r²SCAN run on YTcB2 in Pnma finished: heat of formation = -0.6 eV per atom
r²SCAN+rVV10 run on Li10MgSn6F36 in P312 finished: heat of formation = -3.0 eV per atom